Calculations on Yb3InC in Pm-3m, #221 with r²SCAN yield an Im ε_inter at ħω = 0.5 eV of 76, an Im ε_inter at ħω = 0.75 eV of 31, an Im ε_inter at ħω = 1 eV of 12, an Im ε_inter at ħω = 1.25 eV of 7.8, an Im ε_inter at ħω = 1.5 eV of 7.4 and an Im ε_inter at ħω = 2 eV of 11.
With r²SCAN, we obtain for La6Ru2RhAu in R3, #146 an Im ε_inter at ħω = 0.5 eV of 56, an Im ε_inter at ħω = 0.75 eV of 32, an Im ε_inter at ħω = 1 eV of 34, an Im ε_inter at ħω = 1.25 eV of 31, an Im ε_inter at ħω = 1.5 eV of 27 and an Im ε_inter at ħω = 2 eV of 20.
Calculations on SrPt4Sn in F-43m with r²SCAN yield an Im ε_inter at ħω = 0.5 eV of 91, an Im ε_inter at ħω = 0.75 eV of 27, an Im ε_inter at ħω = 1 eV of 35, an Im ε_inter at ħω = 1.25 eV of 43, an Im ε_inter at ħω = 1.5 eV of 33 and an Im ε_inter at ħω = 2 eV of 29.
Calculations on CaTiNbIr2 in I-4m2 with r²SCAN yield an Im ε_inter at ħω = 0.5 eV of 56, an Im ε_inter at ħω = 0.75 eV of 38, an Im ε_inter at ħω = 1 eV of 25, an Im ε_inter at ħω = 1.25 eV of 14, an Im ε_inter at ħω = 1.5 eV of 14 and an Im ε_inter at ħω = 2 eV of 14.
Calculations on Y2W2C3 in C2/m, #12 with r²SCAN yield an Im ε_inter at ħω = 3 eV of 11 and an Im ε_inter at ħω = 5 eV of 8.5.
With r²SCAN, we obtain for Mg2Cu5Ga4 in Fmmm an Im ε_inter at ħω = 3 eV of 12 and an Im ε_inter at ħω = 5 eV of 5.3.
Calculations on HfZrPd2 in Pmc21 with r²SCAN yield an Im ε_inter at ħω = 3 eV of 9.3 and an Im ε_inter at ħω = 5 eV of 9.9.
With r²SCAN, we obtain for Hf5ZnSn3 in P63/mcm an Im ε_inter at ħω = 0.5 eV of 60, an Im ε_inter at ħω = 0.75 eV of 30, an Im ε_inter at ħω = 1 eV of 19, an Im ε_inter at ħω = 1.25 eV of 21, an Im ε_inter at ħω = 1.5 eV of 21 and an Im ε_inter at ħω = 2 eV of 16.